gaseous NbO(NH2)2, name: diamidooxoniobium; ωB97M-V without VV10//ωB97X-D3(BJ); dipole moment μ: 3.76 D
gaseous Ni(CH2CHCH2)(CH3); ωB97X-D3(BJ); μ: 1.86 D